r2SCAN+rVV10 gives amorphous Ge16As11Se73 (remark: a learned potential made the glass) a mean Born charge of As of 1.67 e, a mean Born charge of Ge of 2.40 e and a mean Born charge of Se of -0.79 e.
r2SCAN+rVV10 gives a-As$_{20}$Ge$_{23}$In$_6$S$_{51}$ (remark: a learned potential made the glass) a mean Born charge of As of 0.52 e, a mean Born charge of Ge of 2.43 e, a mean Born charge of In of 2.96 e and a mean Born charge of S of -1.68 e.
r2SCAN+rVV10 gives a-In$_{0.7}$Sn$_{0.18}$W$_{0.12}$O$_{1.77}$ (remark: a learned potential made the glass) a mean Born charge of In of 3.39 e, a mean Born charge of O of -2.16 e, a mean Born charge of Sn of 4.12 e and a mean Born charge of W of 5.94 e.
r2SCAN+rVV10 predicts that a-Ge$_{11}$Sb$_{43}$Se$_{25}$Te$_{21}$ (remark: a learned potential made the glass) has a mean Born charge of Ge of 2.02 e, a mean Born charge of Sb of 2.02 e, a mean Born charge of Se of -2.49 e and a mean Born charge of Te of -2.06 e.
r2SCAN+rVV10 gives a-Zn$_{0.51}$Sn$_{0.28}$Ga$_{0.21}$O$_{1.385}$ (remark: a learned potential made the glass) a mean Born charge of Ga of 2.96 e, a mean Born charge of O of -2.04 e, a mean Born charge of Sn of 3.98 e and a mean Born charge of Zn of 2.16 e.
r2SCAN+rVV10 predicts that a-Si$_{0.56}$Al$_{0.17}$Ge$_{0.16}$Zr$_{0.11}$O$_{1.915}$ (remark: a learned potential made the glass) has a mean Born charge of Al of 2.76 e, a mean Born charge of Ge of 3.30 e, a mean Born charge of O of -1.74 e, a mean Born charge of Si of 3.32 e and a mean Born charge of Zr of 4.44 e.
r2SCAN+rVV10 predicts that amorphous Si54Al28Ge18 oxide (remark: a learned potential made the glass) has a mean Born charge of Al of 2.68 e, a mean Born charge of Ge of 3.22 e, a mean Born charge of O of -1.65 e and a mean Born charge of Si of 3.22 e.
r2SCAN+rVV10 predicts that a-Ge$_{13}$Se$_{32}$Te$_{55}$ (remark: a learned potential made the glass) has a mean Born charge of Ge of 2.48 e, a mean Born charge of Se of -1.38 e and a mean Born charge of Te of 0.23 e.
r2SCAN+rVV10 gives a-As$_5$S$_{85}$Se$_{10}$ (remark: a learned potential made the glass) a mean Born charge of As of 1.41 e, a mean Born charge of S of -0.09 e and a mean Born charge of Se of 0.12 e.
r2SCAN+rVV10 predicts that a-In$_{0.55}$Zn$_{0.35}$Al$_{0.1}$O$_{1.325}$ (remark: a learned potential made the glass) has a mean Born charge of Al of 2.73 e, a mean Born charge of In of 3.19 e, a mean Born charge of O of -2.09 e and a mean Born charge of Zn of 2.12 e.
r2SCAN+rVV10 predicts that a-In$_{0.61}$Zn$_{0.28}$Sn$_{0.11}$O$_{1.415}$ (remark: a learned potential made the glass) has a mean Born charge of In of 3.26 e, a mean Born charge of O of -2.14 e, a mean Born charge of Sn of 3.96 e and a mean Born charge of Zn of 2.18 e.
r2SCAN+rVV10 predicts that amorphous Si72B11Al10La7 oxynitride with 38% N (remark: a learned potential made the glass) has a mean Born charge of Al of 2.79 e, a mean Born charge of B of 1.99 e, a mean Born charge of La of 3.82 e, a mean Born charge of N of -2.18 e, a mean Born charge of O of -1.85 e and a mean Born charge of Si of 3.22 e.
r2SCAN+rVV10 predicts that amorphous Zn74Mg15Zr11 oxide (remark: a learned potential made the glass) has a mean Born charge of Mg of 2.03 e, a mean Born charge of O of -2.14 e, a mean Born charge of Zn of 2.07 e and a mean Born charge of Zr of 4.87 e.
r2SCAN+rVV10 predicts that amorphous Al62La29Si9 oxide (remark: a learned potential made the glass) has a mean Born charge of Al of 2.70 e, a mean Born charge of La of 3.95 e, a mean Born charge of O of -2.01 e and a mean Born charge of Si of 3.18 e.
r2SCAN+rVV10 gives a-Si$_{0.84}$B$_{0.16}$O$_x$N$_y$ (N/(N+O) = 0.83) (remark: a learned potential made the glass) a mean Born charge of B of 2.08 e, a mean Born charge of N of -2.36 e, a mean Born charge of O of -2.00 e and a mean Born charge of Si of 3.31 e.
r2SCAN+rVV10 predicts that a-C$_{0.51}$H$_{0.49}$ (ρ = 2.168 g/cm³) (remark: a learned potential made the glass; the glass is under strong stress) has a mean Born charge of C of -0.02 e and a mean Born charge of H of 0.02 e.
r2SCAN+rVV10 gives a-As$_{28}$Ge$_{21}$Se$_{22}$Te$_{29}$ (remark: a learned potential made the glass) a mean Born charge of As of 0.66 e, a mean Born charge of Ge of 2.11 e, a mean Born charge of Se of -1.57 e and a mean Born charge of Te of -0.88 e.
r2SCAN+rVV10 predicts that a-As$_{38}$Ge$_{13}$Se$_{49}$ (remark: a learned potential made the glass) has a mean Born charge of As of 0.86 e, a mean Born charge of Ge of 2.34 e and a mean Born charge of Se of -1.29 e.
r2SCAN+rVV10 gives amorphous Si67B19Al8Ca6 oxide (remark: a learned potential made the glass) a mean Born charge of Al of 2.69 e, a mean Born charge of B of 2.20 e, a mean Born charge of Ca of 2.33 e, a mean Born charge of O of -1.62 e and a mean Born charge of Si of 3.22 e.
r2SCAN+rVV10 predicts that a-(TeO$_2$)$_{0.701}$(WO$_3$)$_{0.249}$(ZrO$_2$)$_{0.05}$ (remark: a learned potential made the glass) has a mean Born charge of O of -2.26 e, a mean Born charge of Te of 4.58 e, a mean Born charge of W of 6.20 e and a mean Born charge of Zr of 5.68 e.
r2SCAN+rVV10 predicts that a-In$_{0.7}$Ge$_{0.24}$Zr$_{0.06}$O$_{1.65}$ (remark: a learned potential made the glass) has a mean Born charge of Ge of 3.50 e, a mean Born charge of In of 3.31 e, a mean Born charge of O of -2.09 e and a mean Born charge of Zr of 4.70 e.
r2SCAN+rVV10 predicts that amorphous Si95Mg5 oxynitride with 13% N (remark: a learned potential made the glass; the cells have voids) has a mean Born charge of Mg of 2.04 e, a mean Born charge of N of -1.97 e, a mean Born charge of O of -1.67 e and a mean Born charge of Si of 3.20 e.
r2SCAN+rVV10 predicts that a-B₀.₅₃Si₀.₄₇Ox (remark: a learned potential made the glass) has a mean Born charge of B of 2.18 e, a mean Born charge of O of -1.55 e and a mean Born charge of Si of 3.25 e.
r2SCAN+rVV10 predicts that a-Si$_{0.89}$Al$_{0.11}$O$_x$N$_y$ (N/(N+O) = 0.56) (remark: a learned potential made the glass) has a mean Born charge of Al of 2.77 e, a mean Born charge of N of -2.26 e, a mean Born charge of O of -1.91 e and a mean Born charge of Si of 3.25 e.
r2SCAN+rVV10 gives amorphous Ge35Sb14Se51 (remark: a learned potential made the glass) a mean Born charge of Ge of 2.10 e, a mean Born charge of Sb of 1.95 e and a mean Born charge of Se of -1.92 e.
r2SCAN+rVV10 predicts that a-Hf$_{0.71}$Al$_{0.22}$Ti$_{0.07}$O$_{1.89}$ (remark: a learned potential made the glass) has a mean Born charge of Al of 2.99 e, a mean Born charge of Hf of 4.96 e, a mean Born charge of O of -2.39 e and a mean Born charge of Ti of 4.62 e.
r2SCAN+rVV10 gives a-Hf$_{0.78}$La$_{0.14}$Si$_{0.08}$O$_{1.93}$ (remark: a learned potential made the glass) a mean Born charge of Hf of 4.89 e, a mean Born charge of La of 4.25 e, a mean Born charge of O of -2.42 e and a mean Born charge of Si of 3.49 e.
r2SCAN+rVV10 gives a-Hf$_{0.54}$Zr$_{0.27}$Y$_{0.1}$Si$_{0.09}$O$_{1.95}$ (remark: a learned potential made the glass) a mean Born charge of Hf of 4.95 e, a mean Born charge of O of -2.43 e, a mean Born charge of Si of 3.53 e, a mean Born charge of Y of 3.99 e and a mean Born charge of Zr of 5.04 e.
r2SCAN+rVV10 gives a-Ta$_{0.84}$Ba$_{0.16}$O$_{2.26}$ (remark: a learned potential made the glass) a mean Born charge of Ba of 2.89 e, a mean Born charge of O of -2.39 e and a mean Born charge of Ta of 5.87 e.
r2SCAN+rVV10 gives a-Hf$_{0.59}$Nb$_{0.23}$Al$_{0.18}$O$_{2.025}$ (remark: a learned potential made the glass) a mean Born charge of Al of 3.12 e, a mean Born charge of Hf of 5.13 e, a mean Born charge of Nb of 5.70 e and a mean Born charge of O of -2.41 e.
r2SCAN+rVV10 predicts that amorphous Hf56Sc44 oxide (remark: a learned potential made the glass) has a mean Born charge of Hf of 4.92 e, a mean Born charge of O of -2.49 e and a mean Born charge of Sc of 3.81 e.
r2SCAN+rVV10 gives a-Si$_{0.67}$H$_{0.33}$ (ρ = 2.074 g/cm³) (remark: a learned potential made the glass) a mean Born charge of H of -0.60 e and a mean Born charge of Si of 0.29 e.